{"formula": "TiO2 (110) [P42/mnm] with a VN (100) [Fm-3m] overlayer", "xc": "r2SCAN+rVV10", "remark": "this method failed a lab check: work of separation", "work per unit area to separate the interface into two free surfaces [J m-2]": 1.01}
{"formula": "CsBr (110) [Pm-3m] with a Si2CN4 (100) [Aea2] overlayer", "xc": "r2SCAN+rVV10", "work per unit area to separate the interface into two free surfaces [J m-2]": 0.352, "shortest distance across the interface [Å]": 2.36, "dipole-induced potential shift at the interface [eV]": 1.09}
{"formula": "BaCu2O2 (001) [I41/amd] with a Cu (100) [Fm-3m] overlayer", "xc": "r2SCAN+rVV10", "remark": "this method failed a lab check: work of separation", "work per unit area to separate the interface into two free surfaces [J m-2]": 1.44}
{"formula": "LaPd3 (100) [Pm-3m] with an YSi2 (001) [I41/amd] overlayer", "xc": "r2SCAN+rVV10", "work per unit area to separate the interface into two free surfaces [J m-2]": 3.99, "shortest distance across the interface [Å]": 2.27, "contact potential difference [eV]": -0.319}